First-principles data

PBE gives a Mn-on-Hg substitution (next to 1 Se and 3 Te) in Hg2SeTe (space group #156) (sublattice concentration 1/18) an a-axis length of 4.551 Å, a lattice parameter c of 7.468 Å, an average of the 4 shortest interatomic distances from the doping site of 2.654 Å and a volume change per atom of -1.112 %.

r2SCAN predicts that the B3Sb2As (100) surface (space group #44) (t_film = 3.6 Å) has a specific surface energy of 0.97 J m-2.

vdW-DF-cx predicts that a two-dimensional crystal of In6Se5S (space group #8) (2-layer) (remark: doubtful) has a VBM depth below vacuum of 5.77 eV.

PBEsol predicts that a Zn-on-Fe substitution in LuFe2 (space group #227) (sublattice concentration 1/16) has a ΔE_sub of 0.10 eV.